First-principles data

We ran r2SCAN on an O atom (bonded to 1 In and 3 Ga; to 1 In and 2 Ga without the defect; 3.73 Å from the defect) at interstitial H (charge +1; as a hydroxyl; nearest metals Zn at 2.5 Å, In at 2.6 Å, Ga at 3.0 Å, In at 3.0 Å and In at 3.2 Å) in glassy InGaZnO4 (remark: such values missed their lab check; a learned potential made the glass; includes a lasting rearrangement of the glass) and found that its ¹⁷O quadrupole coupling constant (C_Q) is 2.75 MHz and its electric field gradient asymmetry parameter is 0.64.